r²SCAN+rVV10 gives the barium strontium gold nitride BaSrAuN (space group Cmcm, orthorhombic) (at 300 K) a 50% quantile of the κL-weighted phonon frequency distribution for a 100 nm grain size of 96 cm-1 and a 90% quantile of the κL-weighted phonon frequency distribution for a 100 nm grain size of 269 cm-1.
DFT-r2SCAN predicts that Li2Si2O5 (LS2) (space group Ccc2, orthorhombic) has a refractive index na (E ∥ a) of 1.548, a nb of 1.551 and a refractive index nc (E ∥ c) of 1.560. When it is measured, the refractive index is 1.558 (low-temperature form, at 589 nm, greatest principal value) and the refractive index is 1.55 (orthorhombic, at 589 nm, middle principal value).